DFT results

1. clean Ru(0001) surface, Si(NCO)4 adsorbed on a full inhibitor layer of (dimethylamino)trimethylsilane (bound by SiMe3(NMe2) → SiC5H14N* + ½ H2; 1.9 per nm²), less one molecule per cell,, simulation cell cross-section 1.57 nm²: r2SCAN+rVV10 shortest distance from the molecule's N to the surface's Ru 2.13 Å, shortest distance from the molecule's C to the surface's Ru 2.05 Å, height of the precursor's Si above the undisturbed layer's top heavy atom -1.8 Å, net Bader charge of the adsorbed molecule -1.67 e